ScWSiGe (Pmc2₁, orthorhombic)
functional: PBE
N(E) within ~0.2 eV of EF: 0.635 states/eV per atom

WSbS3 (P3m1)
functional: rev-vdW-DF2
atomic volume: 22.3 Å³/atom

Y₂NF₂Br (P-6m2, hexagonal)
functional: LDA
atomic volume: 16.8 Å³/atom

B2 ScRu (Pm-3m, cubic), -1.5% biaxial strain in the (001) plane
functional: CHGNet 0.3.0 (machine-learned potential)
softest optical mode frequency at q = 0 (negative if unstable): 109.1 1/cm

MgHgAs2O7 (C2)
functional: PBE
remark: doubtful: it includes the strain energy of another functional's geometry
formation energy per atom: -1.27 eV atom⁻¹

ScGaAlN₃ (P3m1, trigonal)
functional: LDA
directionally averaged hole effective mass (harmonic mean): 0.680 mₑ

HfPtS₂Se₂ (P2/m, monoclinic)
functional: PBE+D3(BJ)
volumetric mass density: 7.704 g/cc
mean NN distance: 2.488 Å
a-axis lattice constant: 5.895 Å
unit-cell edge length b: 3.661 Å
lattice constant c: 5.976 Å
lattice angle β of the conventional cell: 95.53 °

Ba₂ZnBiSb (Ima2, orthorhombic)
functional: PBE0@PBE
computed bandgap energy: 1.24 eV